Crystal, Case, Method, Remark, Complexation free energy at 25 °C (reactant complex minus separated reactants) [kJ/mol], Free energy of the Si–F bond-forming transition state TS1 relative to the isolated reactants at 25 °C [kJ/mol], Free energy of the adduct intermediate relative to the isolated reactants at 25 °C [kJ/mol], Free energy of the second transition state (Si–N bond breaking and hydrogen transfer) with respect to the isolated reactants at 25 °C [kJ/mol], Gibbs free energy change from the separated reactants to the product complex at 25 °C [kJ/mol]
aqueous-phase attack of the H2F3⁻ ion that cleaves the Si–N bond of Si(NH2)3-NH2 (a cluster representing silicon nitride), "1 M etchant, 3 more waters treated explicitly, associative channel", r2SCAN-D4/SMD//B3LYP-D4, this method missed its lab check, -17.0, 4.4, -52.4, -28.4, -97.3